crystal & space group & system & functional & remark & result & experiment \\
\hline
RuRhCo & P3m1 & - & r²SCAN & doubtful: it includes the strain energy of another functional's geometry & E_f 0.1 eV/atom & - \\
Ni₂MnGa & I4/mmm, tetragonal & 15 GPa & GGA-PBEsol & - & mean carrier speed at the Fermi energy 3.809 10⁵ m/s; largest atomic spin magnetic moment 3.073 μ_B; MAE (positive for easy axis) -0.137 meV per atom; magnetocrystalline anisotropy energy density (positive for an easy axis) -2.027 MJ/m³; orbital magnetic moment μL of the most magnetic species 0.023 μ_B & Ni2MnGa (martensite) at ambient pressure: magnetic anisotropy constant 0.117 MJ/m³ (single crystal, uniaxial constant Ku, martensite phase); Ni2MnGa (tetragonal martensite) at ambient pressure: ordered moment 2.83 μB (for Mn, extrapolated to 0 K by fit, polarised neutron scattering) \\
MnCuCo4Sn2 & P4/mmm & +1.5% biaxial strain in the (001) plane & HSE & doubtful: it relaxed to a cell whose proportions differ from the given one's by over 8% & calculated band gap Eg 0.0 eV & - \\
C₇H₃F₂Sb & P2₁/m, monoclinic & - & r2SCAN+D3(BJ) & - & volume per atom 13 Å^3/atom & - \\
Co₅Pd₄Ni & P3m1, trigonal & +2% [11̄00] uniaxial strain, lateral dimensions fixed & GGA-PBEsol & - & calculated band gap Eg 0.0 eV & - \\
YLu₂TaO₇ & Cmcm, orthorhombic & - & r²SCAN & - & volume per atom 13 Å^3/atom & - \\
Pb₄SrTe₅ & R3̄m, rhombohedral & (0001)-plane biaxial strain: -0.8% & GGA-PBEsol & - & hole effective mass (harmonic mean over directions) 0.162 m_e; total energy per atom referenced to zero strain 0.811 meV per atom; half-trace of the in-plane stress tensor (compression negative) -0.468 GPa & - \\
Cu6Fe2SnS8 & P-4m2 & - & GGA-PBEsol & not the ground state & E_f -0.3 eV/atom & - \\
In₄TeS₃ & P2₁, monoclinic & - & GGA-PBEsol & doubtful: it relaxed to a cell whose proportions differ from the given one's by over 8% & E_f -0.4 eV/atom & - \\
TiCr₂S₆ & C2/m, monoclinic & +0.75% [010] uniaxial strain & TASK & - & net magnetization 0.5 Bohr magnetons per atom & - \\
cotunnite (PbCl₂) & Pnma, orthorhombic & - & HSE & - & me* 0.90 m_e & - \\
Ar & Fm3̄m, cubic & 4 GPa & rVV10 & doubtful & hole effective mass (harmonic mean over directions) 1.493 m_e & - \\